Simulation summary

Formula & Space group & Case & Functional & Volume [Å³/atom] \\
\hline
monoclinic C$_{12}$Cl$_{8}$N$_{4}$S$_{2}$ & C2/m & at 1 GPa & PET-OMAD-S+D3(BJ) (machine-learned potential) & 15.0 \\